Q: What does rev-vdW-DF2 give for solid Ga(C2H6Se)Cl3 (C2H6Se has SMILES C[Se]C) (molecular crystal, space group Pbcm, 4 formula units per primitive cell) (remark: this method missed its lab check on differences between like compounds)?
A: The change in zero-point energy on sublimation is -3.7 kJ/mol.

Q: What does RPBE//rev-vdW-DF2 give for the reaction H2O* + Cl* → HCl* + OH* on the Cu(111) surface (remark: not checked against measurements)?
A: The reaction energy (each species adsorbed separately) is 1.07 eV.

Task: estimate the PBE0-D3(BJ)//ωB97X-D3(BJ) result for the gas-phase dissociative electron attachment e⁻ + SnH2(iPr) → SnH(iPr) + H⁻ (remark: not checked against measurements).
Answer: thermochemical threshold energy at 0 K 1.44 eV

Task: estimate the r2SCAN+rVV10 result for wurtzite-structure AlN with 16.7% of its cation sites occupied by In ((0001) film at -2% biaxial strain, one quasi-random Al40In8N48 cell, uniform polarization reversal through the layered hexagonal structure) (remark: this method missed its lab check; real films switch at far lower fields).
Answer: intrinsic coercive field from the path's steepest slope (forward) 52.6 MV/cm and intrinsic coercive field from the path's steepest slope (backward) 52.5 MV/cm

Task: estimate the r2SCAN+rVV10 result for Te-doped rutile TiO2 (3 Te replacing Ti in 8 formula units) (one quasi-random cell, stress-free, space group C2, the ideal rutile cell's axes a ≤ b) (remark: not checked against measurements).
Answer: lattice constant a 4.839 Å, lattice constant b 4.839 Å, lattice constant c 3.117 Å, volume per formula unit 36.42 Å³ and largest deviation of a cell angle from 90° 3.4 degrees

Task: estimate the HSE06 hybrid DFT result for the Hf_{Mo} defect in 2H-MoTe2.
Answer: distance from the Hf atom to its nearest neighbour, Te (charge 0) 2.80 Å, displacement of the Hf atom from the lattice site (charge 0) 0.04 Å, distance from the Hf atom to its nearest neighbour, Te (charge -1) 2.81 Å, displacement of the Hf atom from the lattice site (charge -1) 0.04 Å, distance from the Hf atom to its nearest neighbour, Te (charge -2) 2.81 Å and displacement of the Hf atom from the lattice site (charge -2) 0.01 Å

Q: What does transition-state theory on HSE06-D3(BJ)//r2SCAN+rVV10 give for MoCl5 adsorbed on a full inhibitor layer of pyrrole (bound by pyrrole + OH* → C4H4N* + H2O; 2.7 per nm²), less one molecule per cell, on amorphous Al2O3 with 7.2 OH/nm² (1.11 nm² cell, gas at 10 Pa) (remark: not checked against measurements; its electronic state is in doubt; one patch of a glass that a learned potential made; the slab has a lower form; with estimated vibrations)?
A: The log10 of the equilibrium fractional coverage by the intact molecule, ignoring reactions (400 °C) is -0.4.

Task: estimate the r2SCAN+rVV10 result for the reaction O-H* + SiH3Me → O-SiH2Me* + H2 (first ligand exchange) on amorphous SiO2 with a surface OH density of 4.1 nm⁻² (1.45 nm² cell) (remark: one patch of a glass that a learned potential made).
Answer: zero-point correction to the activation barrier (from the adsorbed state) -0.11 eV, zero-point correction to the transition-state energy (relative to the separated reactants) -0.09 eV, zero-point correction to the adsorption energy before reaction 0.03 eV and zero-point correction to the reaction energy (from the separated reactants to the separated products) -0.18 eV

Q: What does detailed balance with unit sticking on r2SCAN+rVV10//rev-vdW-DF2 give for CH3Cl* on Mo(111) (remark: the same calculation in rev-vdW-DF2 missed its lab check on binding energies)?
A: The log10 of the desorption rate constant in s⁻¹ (200 °C) is 7.8, the log10 of the desorption rate constant in s⁻¹ (300 °C) is 8.9 and the log10 of the desorption rate constant in s⁻¹ (400 °C) is 9.7.

Q: What does HSE06 hybrid DFT give for the (H_{i}–V_{O}) defect complex in sinoite (Si2N2O) (charge -2, spin 1/2, about C1 symmetry, nucleus: Si with 1 O at 1.65 Å and 3 N at 1.69 to 1.76 Å, 3.4 Å from the atom with the most spin) (remark: the isotropic part lacks core polarization)?
A: The isotropic ²⁹Si hyperfine coupling a is -40.1 MHz and the axial ²⁹Si hyperfine coupling b (A∥ = a + 2b) is -1.35 MHz.

Q: What does r2SCAN on HSE06 geometries give for the Li_{Zn} defect in monoclinic InGaZnO4 [P2/m, monoclinic] (Ga and Zn ordered in rows, charge +1, spin 1, about C1 symmetry, nucleus: In with 6 O at 2.15 to 2.26 Å, 3.09 Å from the atom with the most spin) (remark: the isotropic part lacks core polarization)?
A: The isotropic ¹¹⁵In hyperfine coupling a is -28.1 MHz and the axial ¹¹⁵In hyperfine coupling b (A∥ = a + 2b) is -0.45 MHz.

Q: What does r2SCAN meta-GGA give for an O atom (bonded to 2 In and 2 Zn; to 1 In and 3 Zn without the defect; 2.29 Å from the defect) at an O vacancy holding one H (charge -1; as H on metal; the missing O was bonded to 1 In and 3 Zn; nearest metals Zn at 1.6 Å, Zn at 1.8 Å, In at 2.0 Å, Zn at 2.2 Å and Zn at 3.1 Å) in amorphous In-Ga-Zn-O (In:Ga:Zn = 5:1:6) (remark: such values missed their lab check; a learned potential made the glass; it may ionize in a larger cell; metals trap two of the electrons, and in HSE06 such forms are almost never as stable as charge +1)?
A: The quadrupole coupling C_Q of ¹⁷O is 3.04 MHz and the field-gradient asymmetry η is 0.79.

Task: estimate the RPBE//r2SCAN+rVV10 result for the reaction BH* → B* + H* (decomposition of an adsorbed fragment; the group's H moves to a surface Ge atom that is bonded to its site) bridging neighbouring atoms of two dimers in one row (Si and Si) on Si0.5Ge0.5(001)-(2×1) at the Si in-plane lattice parameter (ε = −2.0%), otherwise clean (2.36 nm² cell) (remark: not checked against measurements; one random arrangement of the alloy; the reference surface relaxed to a lower form; the surface rearranged as it relaxed).
Answer: reaction energy 0.69 eV

Q: What does PBEsol + Landauer transport give for Zn solute at the (10-11)[1-210] STGB in hcp Ru (substituting for Ru, 1.52 solute atoms per nm²) (remark: the same calculation in r2SCAN missed its lab check on pure metals' clean boundaries; may not be converged)?
A: The specific resistance added to the clean boundary's is 0.179 fΩ m², the specific resistance is 0.462 fΩ m², the mean electron reflection probability is 42.8 % and the Landauer conductance per area is 0.9255 ×10¹⁵ S/m².

Q: What does r2SCAN+rVV10 with HSE06 band edges give for Pd on In's site in zinc-blende InP [F-43m] (remark: less sure for a partly filled d or f shell; a charge may not be stable)?
A: The transition level above valence band (-1/-2) is 1.28 eV and the transition level below conduction band (-1/-2) is 0.13 eV.

Task: estimate the transition-state theory on rev-vdW-DF2//r2SCAN+rVV10 result for the reaction Si3H8(g) → Si3H7* + H* (dissociative adsorption) at neighbouring atoms of two dimers in one row (bare Si and bare Si) on clean Si(001)-(2×1) surface (2.36 nm² cell) (remark: r2SCAN+rVV10 missed its lab check on barriers).
Answer: log10 of the rate of crossing the barrier in s⁻¹ (from the gas at 1 Torr, per free site, 400 °C) 3.7, log10 of the rate of crossing the barrier in s⁻¹ (from the gas at 1 Torr, per free site, 600 °C) 3.0, log10 of the rate of crossing the barrier in s⁻¹ (from the gas at 1 Torr, per free site, 800 °C) 2.6, log10 of the rate of crossing the barrier in s⁻¹ (from the gas at 1 Torr, per free site, 1000 °C) 2.3, log10 of the rate constant of crossing the barrier in s⁻¹ (from the adsorbed state, 400 °C) 10.2 and log10 of the rate constant of crossing the barrier in s⁻¹ (from the adsorbed state, 600 °C) 10.6

Task: estimate the r2SCAN+rVV10 result for Pb adatom on free-standing 1L 1H-WSe2 with one V_W point defect (remark: not checked against measurements; assumes that the spin changes freely; leaving the opening costs more).
Answer: barrier to pass through the sheet from its deepest site 1.52 eV

Task: estimate the ωB97M-V/C-PCM//B3LYP-D4 result for SiGe cluster model GeH(SiH3)(OH)-H undergoing Ge-H oxidation by aqueous HO2⁻ (3 further explicit waters, etchant at 1 mol/L, multistep oxidation) (remark: this method missed its lab check; the change with temperature is unreliable; probably too high, as this functional overestimates saddles with a long O-O bond; ωB97M-V's barriers for Ge and SiGe are far above those from measured etch rates).
Answer: log10 of the Eyring rate per bond in s⁻¹ (80 °C, 1 mol/L of etchant) -5.1

Task: estimate the HSE06 (relaxed in HSE06) + transition-state theory with r2SCAN prefactors result for oxygen vacancy in amorphous Ga–Zn–O (Ga:Zn = 1:1) (162-atom sample no. 3) (remark: a learned potential made the glass; not checked against measurements).
Answer: log10 of the defect's diffusivity in cm²/s (at 100 °C, Fermi level at the conduction band minimum, with trapping at charge 0) -25.9, log10 of the defect's diffusivity in cm²/s (at 200 °C, Fermi level at the conduction band minimum, with trapping at charge 0) -20.2, log10 of the defect's diffusivity in cm²/s (at 300 °C, Fermi level at the conduction band minimum, with trapping at charge 0) -16.5 and log10 of the defect's diffusivity in cm²/s (at 400 °C, Fermi level at the conduction band minimum, with trapping at charge 0) -14.0

Task: estimate the harmonic transition-state theory on optB88-vdW//rev-vdW-DF2 result for the reaction Ti(N(CH3)2)2(NH3)* → Ti(N(CH3)2)2(NH2)* + H* on N/Ti-terminated TiN(100) (remark: the same calculation in rev-vdW-DF2 missed its lab check on barriers; the barrier may be too low, as DFT didn't follow the whole path).
Answer: log10 of the forward rate constant in s⁻¹ (200 °C) 9.2, log10 of the forward rate constant in s⁻¹ (300 °C) 9.7, log10 of the forward rate constant in s⁻¹ (400 °C) 10.1 and log10 of the backward rate constant in s⁻¹ (300 °C, per site at unit coverages) 4.9

Task: estimate the HSE06-D3(BJ)//r2SCAN+rVV10 with a ωB97M-V cluster correction result for the etch step (*N)2(*NH)Si(CH3) + H2O(g) → (*N)2Si(CH3)(OH)···*NH2 (H2O adding across the Si-N back bond (to *NH)) on (0001) surface of β-Si3N4 terminated by NH2 (6.0 nm⁻²) and NH (6.0 nm⁻²) (1.50 nm² cell) (remark: r2SCAN+rVV10 missed its lab check on barriers).
Answer: activation barrier (from the adsorbed state) 2.25 eV, transition-state energy (relative to the separated reactants) 1.77 eV and reverse barrier 0.61 eV

Q: What does r2SCAN with HSE06 band edges give for Ta on Al's site in GaAl7N8 [Cm] (an ordered alloy, on the 4b site with 4 N neighbours at a mean 1.89 Å) (remark: such peaks were too low in GaN)?
A: The emission peak if radiative (hole capture at charge +1) is 2.60 eV.

Task: estimate the LAK on r2SCAN geometries result for an O atom (bonded to 3 In and 1 Ga; 2.90 Å from the defect) at interstitial H (charge -1; as a hydroxyl; nearest metals Ga at 2.4 Å, Ga at 2.5 Å, In at 2.7 Å, Ga at 2.8 Å and In at 3.0 Å) in amorphous indium-gallium oxide (3:1 In:Ga) (remark: such values missed their lab check; a learned potential made the glass; it may ionize in a larger cell; metals trap two of the electrons, and in HSE06 such forms are almost never as stable as charge +1; includes a lasting rearrangement of the glass; the sign means little, as η is near 1).
Answer: quadrupole coupling C_Q of ¹⁷O -2.06 MHz

Task: estimate the rev-vdW-DF2 result for an ordered monolayer of the thiol C8H18S (R-SH → RS* + ½ H2, R = octyl) on clean Ag(111) (4.63 molecules per nm², 1 per cell) (remark: not checked against measurements; without the metal adatoms that real thiolates bind).
Answer: reaction energy per molecule (from the uncoated surface and the gas, negative if favourable) -1.31 eV and reaction energy per area (from the uncoated surface and the gas, negative if favourable) -6.1 eV/nm²